Computed values

PrPS₄ (space group I4₁/acd)
functional: r²SCAN
one-dimensional rms displacement of Pr atoms at 0 K: 0.038 Å
one-dimensional rms displacement of P atoms at 0 K: 0.048 Å
one-dimensional rms displacement of S atoms at 0 K: 0.056 Å

ScSnMoO₆ (space group P4₂nm)
functional: r2SCAN+U
one-dimensional rms displacement of Sc atoms at 0 K: 0.041 Å
one-dimensional rms displacement of Sn atoms at 0 K: 0.030 Å
one-dimensional rms displacement of Mo atoms at 0 K: 0.030 Å
one-dimensional rms displacement of O atoms at 0 K: 0.054 Å

Sr₄Zr₃TiO₁₂ (space group P-1)
functional: r²SCAN
one-dimensional rms displacement of Sr atoms at 0 K: 0.043 Å
one-dimensional rms displacement of Zr atoms at 0 K: 0.032 Å
one-dimensional rms displacement of Ti atoms at 0 K: 0.041 Å
one-dimensional rms displacement of O atoms at 0 K: 0.061 Å

cesium chlorate (CsClO₃) (space group R3m)
functional: r²SCAN
one-dimensional rms displacement of Cs atoms at 0 K: 0.050 Å
one-dimensional rms displacement of Cl atoms at 0 K: 0.056 Å
one-dimensional rms displacement of O atoms at 0 K: 0.080 Å

ErCrO4 (space group I41/a)
functional: r2SCAN+U
one-dimensional rms displacement of Er atoms at 0 K: 0.030 Å
one-dimensional rms displacement of Cr atoms at 0 K: 0.037 Å
one-dimensional rms displacement of O atoms at 0 K: 0.056 Å

KZnCrF₆ (space group P-31c)
functional: r2SCAN+U
one-dimensional rms displacement of K atoms at 0 K: 0.062 Å
one-dimensional rms displacement of Zn atoms at 0 K: 0.046 Å
one-dimensional rms displacement of Cr atoms at 0 K: 0.043 Å
one-dimensional rms displacement of F atoms at 0 K: 0.067 Å

Ga₂AlVO₆ (space group C2/c)
functional: r2SCAN+U
one-dimensional rms displacement of Ga atoms at 0 K: 0.035 Å
one-dimensional rms displacement of Al atoms at 0 K: 0.043 Å
one-dimensional rms displacement of V atoms at 0 K: 0.037 Å
one-dimensional rms displacement of O atoms at 0 K: 0.051 Å

Hf₂ZrN₄ (space group Cmcm)
functional: r²SCAN
one-dimensional rms displacement of Hf atoms at 0 K: 0.027 Å
one-dimensional rms displacement of Zr atoms at 0 K: 0.035 Å
one-dimensional rms displacement of N atoms at 0 K: 0.052 Å

VBSe₃ (space group R-3)
functional: r2SCAN+rVV10
one-dimensional rms displacement of V atoms at 0 K: 0.046 Å
one-dimensional rms displacement of B atoms at 0 K: 0.059 Å
one-dimensional rms displacement of Se atoms at 0 K: 0.041 Å

InGa₂AlO₆ (space group C2/c)
functional: r²SCAN
one-dimensional rms displacement of In atoms at 0 K: 0.033 Å
one-dimensional rms displacement of Ga atoms at 0 K: 0.036 Å
one-dimensional rms displacement of Al atoms at 0 K: 0.044 Å
one-dimensional rms displacement of O atoms at 0 K: 0.052 Å

rubidium periodate (RbIO₄) (space group I4₁/a)
functional: r²SCAN
one-dimensional rms displacement of Rb atoms at 0 K: 0.053 Å
one-dimensional rms displacement of I atoms at 0 K: 0.042 Å
one-dimensional rms displacement of O atoms at 0 K: 0.074 Å

BaFe₂OS₂ (space group Pmmn)
functional: r²SCAN
one-dimensional rms displacement of Ba atoms at 0 K: 0.039 Å
one-dimensional rms displacement of Fe atoms at 0 K: 0.048 Å
one-dimensional rms displacement of O atoms at 0 K: 0.062 Å
one-dimensional rms displacement of S atoms at 0 K: 0.052 Å

potassium tetrafluoropalladate(II) (K₂PdF₄) (space group C2/m)
functional: r²SCAN
one-dimensional rms displacement of K atoms at 0 K: 0.061 Å
one-dimensional rms displacement of Pd atoms at 0 K: 0.042 Å
one-dimensional rms displacement of F atoms at 0 K: 0.070 Å

KSn(C₂O₄)F (space group P2₁/c)
functional: r2SCAN+rVV10
one-dimensional rms displacement of K atoms at 0 K: 0.063 Å
one-dimensional rms displacement of Sn atoms at 0 K: 0.044 Å
one-dimensional rms displacement of C atoms at 0 K: 0.059 Å
one-dimensional rms displacement of O atoms at 0 K: 0.071 Å
one-dimensional rms displacement of F atoms at 0 K: 0.073 Å

Zn₂Sn₂SbP₃ (space group C2)
functional: r2SCAN+rVV10
one-dimensional rms displacement of Zn atoms at 0 K: 0.048 Å
one-dimensional rms displacement of Sn atoms at 0 K: 0.038 Å
one-dimensional rms displacement of Sb atoms at 0 K: 0.038 Å
one-dimensional rms displacement of P atoms at 0 K: 0.049 Å

CaLu2O4 (space group Fd-3m)
functional: r²SCAN
one-dimensional rms displacement of Ca atoms at 0 K: 0.046 Å
one-dimensional rms displacement of Lu atoms at 0 K: 0.030 Å
one-dimensional rms displacement of O atoms at 0 K: 0.054 Å

Y₂SeS₂ (space group Immm)
functional: r2SCAN+rVV10
one-dimensional rms displacement of Y atoms at 0 K: 0.040 Å
one-dimensional rms displacement of Se atoms at 0 K: 0.050 Å
one-dimensional rms displacement of S atoms at 0 K: 0.051 Å

CaAuBi (space group F-43m)
functional: r2SCAN+rVV10
one-dimensional rms displacement of Ca atoms at 0 K: 0.052 Å
one-dimensional rms displacement of Au atoms at 0 K: 0.038 Å
one-dimensional rms displacement of Bi atoms at 0 K: 0.033 Å

LaAlTe2 (space group Pm)
functional: r2SCAN+rVV10
one-dimensional rms displacement of La atoms at 0 K: 0.035 Å
one-dimensional rms displacement of Al atoms at 0 K: 0.060 Å
one-dimensional rms displacement of Te atoms at 0 K: 0.038 Å

Sr₂GdO₄ (space group Pbam)
functional: r²SCAN
one-dimensional rms displacement of Sr atoms at 0 K: 0.039 Å
one-dimensional rms displacement of Gd atoms at 0 K: 0.031 Å
one-dimensional rms displacement of O atoms at 0 K: 0.061 Å

LaTeF (space group P6₃/mmc)
functional: r²SCAN
one-dimensional rms displacement of La atoms at 0 K: 0.036 Å
one-dimensional rms displacement of Te atoms at 0 K: 0.039 Å
one-dimensional rms displacement of F atoms at 0 K: 0.063 Å

WMoTe₄ (space group P-6m2)
functional: r2SCAN+rVV10
one-dimensional rms displacement of W atoms at 0 K: 0.030 Å
one-dimensional rms displacement of Mo atoms at 0 K: 0.034 Å
one-dimensional rms displacement of Te atoms at 0 K: 0.034 Å

A15 Mo₃Ga (space group Pm-3n)
functional: r²SCAN
one-dimensional rms displacement of Mo atoms at 0 K: 0.031 Å
one-dimensional rms displacement of Ga atoms at 0 K: 0.037 Å

Al2SnO4 (space group Ama2)
functional: r²SCAN
one-dimensional rms displacement of Al atoms at 0 K: 0.045 Å
one-dimensional rms displacement of Sn atoms at 0 K: 0.039 Å
one-dimensional rms displacement of O atoms at 0 K: 0.059 Å

alpha-sodium ferrite
functional: r2SCAN+U
one-dimensional rms displacement of Na atoms at 0 K: 0.058 Å
one-dimensional rms displacement of Fe atoms at 0 K: 0.039 Å
one-dimensional rms displacement of O atoms at 0 K: 0.053 Å

indium monosulfide (InS) (space group C2/m)
functional: r2SCAN+rVV10
one-dimensional rms displacement of In atoms at 0 K: 0.043 Å
one-dimensional rms displacement of S atoms at 0 K: 0.053 Å

Cu₂GeSeS₂ (space group Imm2)
functional: r²SCAN
one-dimensional rms displacement of Cu atoms at 0 K: 0.053 Å
one-dimensional rms displacement of Ge atoms at 0 K: 0.041 Å
one-dimensional rms displacement of Se atoms at 0 K: 0.042 Å
one-dimensional rms displacement of S atoms at 0 K: 0.050 Å

Ba₆Te₅Se (space group C2/m)
functional: r2SCAN+rVV10
one-dimensional rms displacement of Ba atoms at 0 K: 0.042 Å
one-dimensional rms displacement of Te atoms at 0 K: 0.042 Å
one-dimensional rms displacement of Se atoms at 0 K: 0.049 Å

CsRb4K3I8 (space group R-3m)
functional: r2SCAN+rVV10
one-dimensional rms displacement of Cs atoms at 0 K: 0.051 Å
one-dimensional rms displacement of Rb atoms at 0 K: 0.059 Å
one-dimensional rms displacement of K atoms at 0 K: 0.072 Å
one-dimensional rms displacement of I atoms at 0 K: 0.055 Å

NdPd₂Si₂ (space group I4/mmm)
functional: r²SCAN
one-dimensional rms displacement of Nd atoms at 0 K: 0.034 Å
one-dimensional rms displacement of Pd atoms at 0 K: 0.038 Å
one-dimensional rms displacement of Si atoms at 0 K: 0.049 Å

europium aluminum borate (EuAl₃(BO₃)₄) (space group C2)
functional: r²SCAN
one-dimensional rms displacement of Eu atoms at 0 K: 0.033 Å
one-dimensional rms displacement of Al atoms at 0 K: 0.043 Å
one-dimensional rms displacement of B atoms at 0 K: 0.050 Å
one-dimensional rms displacement of O atoms at 0 K: 0.052 Å

KNa2YSi6O15 (space group Imma)
functional: r²SCAN
one-dimensional rms displacement of K atoms at 0 K: 0.071 Å
one-dimensional rms displacement of Na atoms at 0 K: 0.066 Å
one-dimensional rms displacement of Y atoms at 0 K: 0.035 Å
one-dimensional rms displacement of Si atoms at 0 K: 0.043 Å
one-dimensional rms displacement of O atoms at 0 K: 0.060 Å